Ta4C3P (R-3m) by r²SCAN → formation energy per atom -0.69 eV/atom